Computed values

When the (20-1) surface of Y2Ge2O7 (P-1) is calculated with r2SCAN, the surface energy σ is 0.9 J m-2.
We ran HSE06 on triclinic (C₄H₄N₂)(C₂I₂) (P1̄, no. 2) and found that its computed band gap Eg is 3.4 eV.